trigonal V2Ru(10-10) in P-3m1, No. 164 (10.7 Å thin film) was studied in DFT-HSE06 (remark: doubtful: it includes the strain energy of another functional's geometry), where its surface energy per unit area equals 2.96 J/m2. tetragonal BaPd2InAl(100) in P4/nmm, No. 129 (4.6 Å thin film) was studied in r2SCAN+rVV10, where its surface energy per unit area equals 0.89 J/m2. tetragonal BaFeRhAs2(100) in I-4m2, No. 119 (6.0 Å thin film) was studied in DFT-HSE06 (remark: doubtful: it includes the strain energy of another functional's geometry), where its surface energy per unit area equals 0.33 J/m2. Within MACE-MPA-0 (machine-learned potential), tetragonal ScRuCoP2(100) in I-4m2, No. 119 (5.7 Å thin film) is found to have a surface energy per unit area of 1.59 J/m2. The (010) surface of Y6GeTe3Se2 in C2/m (18.6 Å film) was studied in DFT-PBEsol, where its surface energy per unit area equals 0.87 J/m2. tetragonal Cd4FeOSe4(100) in I-4, No. 82 (13.6 Å thin film) was studied in DFT-HSE06 (remark: doubtful: it includes the strain energy of another functional's geometry), where its surface energy per unit area equals 0.62 J/m2. Within PBEsol+D3, the (100) surface of BiInO3 in Pna21 (11.9 Å film) (remark: doubtful: it includes the strain energy of another functional's geometry) is found to have a surface energy per unit area of 1.27 J/m2. tetragonal HfZr2Zn3(110) in P4/mmm, No. 123 (11.6 Å thin film) was studied in PET-OMat-S (machine-learned potential), where its surface energy per unit area equals 1.57 J/m2. monoclinic Cs3BAs2(110) in C2/c, No. 15 (20.2 Å thin film) was studied in DFT (LDA) (remark: doubtful: it includes the strain energy of another functional's geometry), where its surface energy per unit area equals 0.25 J/m2. tetragonal TiCo3(100) in I4/mmm, No. 139 (3.6 Å thin film) was studied in WC (remark: doubtful: it includes the strain energy of another functional's geometry), where its surface energy per unit area equals 2.87 J/m2. orthorhombic PdAu2Al6(100) in Immm, No. 71 (8.5 Å thin film) was studied in SG4 (remark: doubtful: it includes the strain energy of another functional's geometry), where its surface energy per unit area equals 1.46 J/m2. The (010) surface of MgCdS2 in Pmmn (15.9 Å film) was studied in DFT (LDA) (remark: doubtful: it includes the strain energy of another functional's geometry), where its surface energy per unit area equals 0.55 J/m2. Within DFT-PBEsol, the (11-20) surface of AuAgCuIn in P3m1 (7.5 Å film) is found to have a surface energy per unit area of 0.73 J/m2. Within DFT-r2SCAN, cubic LaAgZn2(110) in Fm-3m, No. 225 (12.1 Å thin film) is found to have a surface energy per unit area of 0.92 J/m2. Within DFT-HSE06, trigonal BaSrPt2Ga2(11-20) in P-3m1, No. 164 (4.4 Å thin film) (remark: doubtful: it includes the strain energy of another functional's geometry) is found to have a surface energy per unit area of 0.66 J/m2. trigonal CsMnBiCl6(11-20) in P312, No. 149 (3.4 Å thin film) was studied in DFT-HSE06, where its surface energy per unit area equals 0.15 J/m2. Within r2SCAN+SOC, monoclinic Y5ZrSb6(010) in C2/m, No. 12 (6.4 Å thin film) (remark: doubtful: it includes the strain energy of another functional's geometry) is found to have a surface energy per unit area of 1.18 J/m2. The (11-20) surface of Ti2InN in R3m (6.1 Å film) was studied in HISS (remark: doubtful: it includes the strain energy of another functional's geometry), where its surface energy per unit area equals 1.82 J/m2. Within DFT-PBEsol, the (100) surface of Y2Pt2Sn in P4/mbm (3.8 Å film) is found to have a surface energy per unit area of 1.49 J/m2. arsenopyrite-type FeAsSe(010) (5.8 Å thin film) was studied in SevenNet-l3i5 (machine-learned potential), where its surface energy per unit area equals 0.89 J/m2. rhombohedral NiGaO3(100) in R-3, No. 148 (8.2 Å thin film) was studied in HSE03 (remark: doubtful: it includes the strain energy of another functional's geometry), where its surface energy per unit area equals 1.31 J/m2. Within DFT-r2SCAN, tetragonal HfNbAu(100) in P4/nmm, No. 129 (3.4 Å thin film) is found to have a surface energy per unit area of 2.11 J/m2. tetragonal BaNbRhAs2(100) in I-4m2, No. 119 (12.2 Å thin film) was studied in DFT-HSE06 (remark: doubtful: it includes the strain energy of another functional's geometry), where its surface energy per unit area equals 1.19 J/m2. Within r2SCAN+SOC, tetragonal Mg5PdCu4(110) in P4/mmm, No. 123 (4.4 Å thin film) (remark: doubtful: it includes the strain energy of another functional's geometry) is found to have a surface energy per unit area of 1.03 J/m2.